Calculated properties

r2SCAN meta-GGA predicts that Li4RhHfO6 [C2] has an electron density of states mass of 7.7 m_e, an effective density of conduction states at 300 K of 5.3e+20 per cm³, a distance to the next conduction band of its spin of 2.38 eV, a distance to the conduction bottom of the other spin of 2.11 eV, a hole mass of 4.5 m_e and a hole density of states mass of 4.2 m_e.